BaPtZnGe2 (I-4m2) / r2SCAN meta-GGA / heat of formation -0.59 eV/atom